Simulation summary

* LaAu4In5 (space group C2/m, no. 12): r²SCAN d_NN(Au–In) 2.69 Å, d_NN(La–Au) 3.16 Å
* Ti2Pd2InSb (space group I-42d, no. 122): r²SCAN d_NN(Pd–Sb) 2.65 Å, d_NN(Ti–Pd) 2.66 Å, d_NN(Pd–In) 2.70 Å
* Ca2Rh2As (space group C2/c, no. 15): r²SCAN d_NN(Rh–As) 2.45 Å, d_NN(Ca–Rh) 2.98 Å
* Mg14CrGa (space group P-6m2): r²SCAN d_NN(Mg–Ga) 3.07 Å, smallest magnesium–magnesium separation d_min 3.07 Å, d_NN(Mg–Cr) 3.09 Å
* alpha-K3NiO2: r²SCAN d_NN(Ni–O) 1.75 Å, d_NN(K–O) 2.55 Å
* CuZnNiF6 (space group P42nm, no. 102): r2SCAN+U d_NN(Cu–F) 1.93 Å, d_NN(Ni–F) 1.96 Å, d_NN(Zn–F) 1.97 Å
* Y2HfZn6 (space group P6/mmm, no. 191): r²SCAN smallest zinc–zinc separation d_min 2.47 Å, d_NN(Hf–Zn) 2.99 Å, d_NN(Y–Zn) 3.06 Å
* C16H10N4 (space group P21/c, no. 14): r2SCAN+rVV10 d_NN(C–H) 1.08 Å, d_NN(C–N) 1.31 Å
* GaZr2Te4 (space group C2/m, no. 12): r2SCAN+rVV10 d_NN(Zr–Te) 2.89 Å, d_NN(Ga–Te) 3.11 Å
* CoNi2RhIr (space group P21/m): r²SCAN d_NN(Co–Ni) 2.46 Å, d_NN(Ni–Rh) 2.47 Å, d_NN(Ni–Ir) 2.56 Å
* Mn2Pt5In (space group Pbam): r²SCAN d_NN(Mn–Pt) 2.69 Å, d_NN(Pt–In) 2.74 Å
* Zn3P6N12Cl (space group R3m, no. 160): r²SCAN d_NN(P–N) 1.59 Å, d_NN(Zn–N) 1.98 Å, d_NN(Zn–Cl) 2.47 Å
* Mg4PdPt5 (space group Pmmm, no. 47): r²SCAN d_NN(Mg–Pt) 2.69 Å, d_NN(Pd–Pt) 2.77 Å
* Rh5Pd (space group P4/mmm): r²SCAN smallest rhodium–rhodium separation d_min 2.66 Å, smallest palladium–palladium separation d_min 2.70 Å
* CsScGeBr6 (space group P312): r2SCAN+rVV10 d_NN(Sc–Br) 2.65 Å, d_NN(Ge–Br) 2.78 Å, d_NN(Cs–Br) 3.56 Å
* Rb2Np3IrO12 (space group P1): r2SCAN+U d_NN(Ir–O) 1.94 Å, d_NN(Np–O) 1.96 Å, d_NN(Rb–O) 2.98 Å
* Sr2Ir3PdSn4 (space group P-4m2, no. 115): r²SCAN d_NN(Ir–Sn) 2.61 Å, d_NN(Pd–Sn) 2.66 Å, d_NN(Sr–Ir) 3.48 Å
* Ba2NpTiO6 (space group Fm-3m): r2SCAN+U d_NN(Ti–O) 1.98 Å, d_NN(Np–O) 2.22 Å, d_NN(Ba–O) 2.98 Å
* RbLiSnSe3 (space group P21/m, no. 11): r2SCAN+rVV10 d_NN(Li–Se) 2.50 Å, d_NN(Sn–Se) 2.62 Å, d_NN(Rb–Se) 3.45 Å
* RbAgZrTe3 (space group P21/m): r2SCAN+rVV10 d_NN(Ag–Te) 2.78 Å, d_NN(Zr–Te) 2.84 Å, d_NN(Rb–Te) 3.59 Å
* BaIr2In5 (space group Immm, no. 71): r²SCAN d_NN(Ir–In) 2.58 Å, d_NN(Ba–In) 3.70 Å
* K2PaSi3O9 (space group P63/m, no. 176): r²SCAN d_NN(Si–O) 1.61 Å, d_NN(Pa–O) 2.27 Å, d_NN(K–O) 2.80 Å
* CuNi2(PO4)2 (space group P-1, no. 2): r2SCAN+U d_NN(P–O) 1.51 Å, d_NN(Cu–O) 1.92 Å, d_NN(Ni–O) 2.00 Å
* TiPS (space group Immm): r²SCAN smallest phosphorus–phosphorus separation d_min 2.23 Å, d_NN(Ti–S) 2.47 Å
* Ti3V3Pt2 (space group Pmm2): r²SCAN d_NN(Ti–V) 2.42 Å, smallest vanadium–vanadium separation d_min 2.43 Å, smallest titanium–titanium separation d_min 2.44 Å, d_NN(Ti–Pt) 2.72 Å
* RbTlTe (space group Pnma, no. 62): r2SCAN+rVV10 d_NN(Tl–Te) 3.19 Å, d_NN(Rb–Te) 3.71 Å
* CdPuO4 (space group Cmmm, no. 65): r2SCAN+U d_NN(Pu–O) 1.89 Å, d_NN(Cd–O) 2.19 Å
* YAu3Al7 (space group R-3c, no. 167): r²SCAN d_NN(Au–Al) 2.57 Å, d_NN(Y–Au) 3.23 Å
* Pb2NpS4 (space group Pbam, no. 55): r2SCAN+rVV10 d_NN(Np–S) 2.67 Å, d_NN(Pb–S) 2.85 Å
* La5Ir2In2 (space group Cmce): r²SCAN d_NN(La–Ir) 2.85 Å, d_NN(La–In) 3.37 Å
* CaRh4Ga2Si (space group R-3m, no. 166): r²SCAN d_NN(Rh–Si) 2.30 Å, d_NN(Rh–Ga) 2.49 Å, d_NN(Ca–Rh) 2.94 Å
* MoNi6Al (space group P4/mmm): r²SCAN d_NN(Ni–Al) 2.51 Å, smallest nickel–nickel separation d_min 2.51 Å, d_NN(Mo–Ni) 2.52 Å